RPBE gives diffusion of the pair of substitutional S and a vacancy on Si sites along the Σ5 (210)[001] symmetric tilt grain boundary in fluorite NiSi2 (remark: not checked against measurements) a defect segregation energy, E_seg, from the NiSi2 bulk to the boundary (negative for attraction) of -0.92 eV.